Calculations on a Fe atom occupying a Mn lattice site in NaMnO₄ (sodium permanganate) (space group P2₁/c) (1 in 4) with DFT-PBEsol yield a substitution energy of 2.79 eV.

With DFT-HSE06, we obtain for a Mo atom occupying a Ta lattice site (12-fold site) in Ta₃B₄ (space group Immm) (1 in 15) a substitution energy of 1.47 eV.

With DFT-PBEsol, we obtain for a Fe atom occupying a Cr lattice site in ZnCrZr₂ (space group P4/mmm) (1 in 8) a substitution energy of -0.86 eV.

With DFT-r2SCAN, we obtain for Ni substituting for Ru in VMnRuZn (space group F-43m) (1 in 8) (remark: doubtful) a substitution energy of 0.35 eV.

Calculations on In substituting for Ga (next to 2 As and 2 Se) in AgGa3As2Se2 (space group P-4m2) (1 in 12) with SCAN+rVV10 (remark: doubtful: it includes the strain energy of another functional's geometry) yield a substitution energy of 0.14 eV.

Calculations on a Hf atom occupying a Zr lattice site (site 1 of 2) in Al₂ZnNiIr₂Zr₃ (space group Cm) (1 in 9) with r2SCAN+SOC (remark: doubtful: it includes the strain energy of another functional's geometry) yield a substitution energy of 0.01 eV.

Calculations on a Pt atom occupying a Mg lattice site (site 1 of 2) in Mg₃V₂O₈ (magnesium orthovanadate) (space group Cmce) (1 in 6) with DFT-r2SCAN (remark: doubtful: it includes the strain energy of another functional's geometry) yield a substitution energy of 7.39 eV.

Calculations on an Au atom occupying an Ag lattice site in AgPtNb₆ (space group Pm-3) (1 in 4) with r2SCAN+rVV10 yield a substitution energy of -1.24 eV.

Calculations on a Mo atom occupying a Cr lattice site in RhCrAs (space group P31m) (1 in 9) with DFT-PBEsol (remark: not the ground state) yield a substitution energy of -0.29 eV.

With DFT-HSE06, we obtain for a Cd atom occupying an Al lattice site in purple plague (AuAl₂) (space group Fm-3m) (1 in 16) (remark: doubtful: it includes the strain energy of another functional's geometry) a substitution energy of 0.93 eV.

Calculations on a Si atom occupying an Al lattice site (next to 6 Al, 2 Cu, 2 Ti and 2 W) in Al₈CuWTi₂ (space group Amm2) (1 in 24) with r2SCAN+SOC (remark: doubtful: it includes the strain energy of another functional's geometry) yield a substitution energy of 0.33 eV.

Calculations on Cd substituting for In (site 1 of 2) in Pd12CuIn3 (space group P4/mmm) (1 in 6) with r2SCAN-L (remark: doubtful: it includes the strain energy of another functional's geometry) yield a substitution energy of 0.74 eV.

Calculations on Ta substituting for Y in YAuO (space group P4/nmm) (1 in 8) with DFT (LDA) (remark: doubtful: it includes the strain energy of another functional's geometry) yield a substitution energy of 2.95 eV.

With DFT-r2SCAN, we obtain for a Pb atom occupying a Ba lattice site in Sc₂Ba₂O₅ (space group Pbam) (1 in 8) a substitution energy of 4.00 eV.

Calculations on an I atom occupying a Br lattice site in CuSr₂O₂Br (space group R-3m) (1 in 4) with DFT-PBEsol yield a substitution energy of 0.74 eV.

With DFT-HSE06, we obtain for Br substituting for Te (site 2 of 4) in Cd4ZnSTe4 (space group Cm) (1 in 12) (remark: doubtful) a substitution energy of 0.78 eV.